With r²SCAN+rVV10, we obtain for NdCuS₂(001) [P2₁/c] on top of CuGaS₂(101) [I-42d] a work of separation of 0.942 J/m², a shortest distance across of 2.27 Å and an interface dipole of -0.833 eV.

Calculations on Pnma TiSi(210) on Fd-3m ZnAl2S4(100) with r²SCAN+rVV10 (remark: this method failed a lab check: work of separation) yield a work of separation of 1.08 J/m².

With r²SCAN+rVV10, we obtain for TaS₃(10-1) [P2₁/m] on top of TiC(100) [Fm-3m] a work of separation of 0.498 J/m², a shortest distance across of 1.78 Å and a contact potential of 0.254 eV.

With r²SCAN+rVV10, we obtain for Mo₃Te₄(10-11) [R-3] on top of HfN(100) [Fm-3m] a work of separation of 1.58 J/m², a shortest distance across of 2.76 Å and a contact potential of 2.91 eV.

Calculations on ZnS(110) [F-43m] on top of FeSi(110) [P2₁3] with r²SCAN+rVV10 yield a work of separation of 1.24 J/m², a shortest distance across of 2.12 Å and an interface dipole of -0.399 eV.

Calculations on I-42d MgGeP2(001) on C2/m BiSe2(100) with r²SCAN+rVV10 yield a work of separation of 1.23 J/m², a shortest distance across of 2.21 Å and an interface dipole of -0.475 eV.

Calculations on TaSi₂(10-10) [P6₄22] on top of ZnSe(110) [F-43m] with r²SCAN+rVV10 (remark: this method failed a lab check: work of separation) yield a work of separation of 1.33 J/m².

With r²SCAN+rVV10, we obtain for CaI₂(0001) [P-3m1] on top of Na₃As(0001) [P6₃/mmc] a work of separation of 0.186 J/m², a shortest distance across of 3.42 Å and an interface dipole of 0.349 eV.

Calculations on As₂Te₃(201) [C2/m] on top of SrSe(100) [Fm-3m] with r²SCAN+rVV10 yield a work of separation of 0.278 J/m², a shortest distance across of 3.41 Å and an interface dipole of 0.323 eV.

With r²SCAN+rVV10, we obtain for P2/c YTaO4(11-1) on P21/c HfO2(11-1) a work of separation of 2.12 J/m², a shortest distance across of 1.93 Å and an interface dipole of -0.111 eV.

Calculations on NdCd(110) [Pm-3m] on top of Ba₂ZnAs₂(010) [Ibam] with r²SCAN+rVV10 (remark: this method failed a lab check: work of separation) yield a work of separation of 0.876 J/m².

With r²SCAN+rVV10, we obtain for Pt₃Te₄(0001) [R-3m] on top of MgO(100) [Fm-3m] (remark: this method failed a lab check: work of separation) a work of separation of 0.383 J/m².